DFT results

Rh₂Si in Pnma, 0.2 atomic percent excess rhodium | r2SCAN + transition-state theory with r2SCAN vibrations (remark: this method missed its lab check on diffusion in compounds; a lower path may exist) | Arrhenius activation energy at 300 °C of the net-transport (not tracer) diffusivity of Rh (along a): 3.39 eV | log10 of the net-transport (not tracer) diffusivity of Rh in cm²/s at 100 °C (along a): -44.8 | log10 of the net-transport (not tracer) diffusivity of Rh in cm²/s at 300 °C (along a): -29.8 | log10 of the net-transport (not tracer) diffusivity of Rh in cm²/s at 400 °C (along a): -25.4 | prefactor of the net-transport (not tracer) diffusivity of Rh (along a): 0.8 cm²/s | activation volume of the net-transport (not tracer) diffusivity of Rh (along a): 1.02 atomic volumes
an isolated pair of neutral Al and Bi atoms, lowest electronic state found, head-on collision, by centre-of-mass energy | scalar-relativistic PBE0 (remark: not checked against measurements; lacks spin-orbit coupling, which matters here) | distance of closest approach (at 1 eV): 1.988 Å | distance of closest approach (at 3 eV): 1.857 Å | distance of closest approach (at 10 eV): 1.629 Å | distance of closest approach (at 30 eV): 1.367 Å | distance of closest approach (at 100 eV): 1.071 Å
β-Si₃N₄, carbon atom occupying a silicon lattice site neighboring a hafnium atom occupying a silicon lattice site, C1-symmetric defect with net charge -2 | HSE06 at r2SCAN's lattice | bond length C-N (the shortest at the defect): 1.304 Å
am-InGaZnO₄, In atom (bonded to 6 O at 2.10 to 2.24 Å), pristine, quenched model 3 | LAK on r2SCAN geometries (remark: such values missed their lab check, which had only other elements; a learned potential made the glass) | quadrupole coupling C_Q of ¹¹⁵In: -141 MHz
the Σ19 (532)[-111] symmetric tilt grain boundary in CsCl-type NiAl | r2SCAN meta-GGA (remark: not checked against measurements; may depend on the cell's size) | grain boundary energy: 1.061 J/m² | excess volume per area: 0.21 Å
the reaction NH3* + Cl* → NH2* + HCl* on Co/Si-terminated CoSi2(110) | harmonic transition-state theory on rev-vdW-DF2 (remark: this method missed its lab check on barriers) | log10 of the forward rate constant in s⁻¹ (200 °C, per site at unit coverages): 0.8 | log10 of the forward rate constant in s⁻¹ (300 °C, per site at unit coverages): 2.8 | log10 of the forward rate constant in s⁻¹ (400 °C, per site at unit coverages): 4.3 | log10 of the backward rate constant in s⁻¹ (300 °C, per site at unit coverages): 8.5
LaOs2Si2 in I4/mmm | r2SCAN meta-GGA (remark: not checked against measurements) | share of the projected density of states at the Fermi level (Os d orbitals): 48 % | share of the projected density of states at the Fermi level (Si s orbitals): 3 % | share of the projected density of states at the Fermi level (Si p orbitals): 16 % | share of the projected density of states at the Fermi level (Si d orbitals): 1 %
aqueous [SiF3(OH)3]²⁻, octahedral, singlet | B3LYP-D4/C-PCM with no outer waters | highest harmonic wavenumber: 3836 cm-1
wurtzite-structure AlN with 33.3% of its cation sites occupied by La, (0001)-oriented film at -1% biaxial strain, single Al₃₂La₁₆N₄₈ special quasirandom structure | r2SCAN meta-GGA (remark: the same calculation in r2SCAN+rVV10 missed its lab check) | electromechanical coupling kt²: 2.2 %
amorphous oxide with a metal composition of In:Ga:Zn = 1:1:2, O atom (bonded to 1 In and 2 Ga; 3.29 Å from the defect) at interstitial H (charge +1; as a hydroxyl; nearest metals In at 2.5 Å, Zn at 2.5 Å, Zn at 2.5 Å, Ga at 2.9 Å and In at 3.2 Å) | LAK on r2SCAN geometries (remark: such values missed their lab check; a learned potential made the glass) | quadrupole coupling C_Q of ¹⁷O: 4.64 MHz
amorphous In-Ga-Zn oxide (In:Ga:Zn = 1:3:6), Zn atom (bonded to 4 O; 3.69 Å from the defect) at an O vacancy (charge +2; the missing O was bonded to 1 In, 2 Ga and 1 Zn; nearest metals Zn at 2.3 Å, In at 2.6 Å, Ga at 2.8 Å, Ga at 2.9 Å and Ga at 3.1 Å) | LAK on r2SCAN geometries (remark: such values missed their lab check; a learned potential made the glass) | quadrupole coupling C_Q of ⁶⁷Zn: 12.3 MHz
ZrO₂:La (Pca2₁, 6.25% cation-site substitution, 1.56% of O sites vacant for charge balance), (111)-oriented film at +2% biaxial strain, single Zr₃₀La₂O₆₃ special quasirandom structure | DFT-LDA (remark: not checked against measurements) | lattice constant a: 5.276 Å | lattice constant b: 5.082 Å | lattice constant c: 5.108 Å